Calculated properties

According to HSE06 on r2SCAN+rVV10 geometries, wurtzite Al0.75Sc0.25N:Zr with 18.8% cation-site substitution and 6.25% of cation sites vacant for charge compensation (fully relaxed, single Al24Sc12Zr9N48 SQS) (remark: this method missed its lab check) has a computed band gap (counting any defect levels) of 3.0 eV.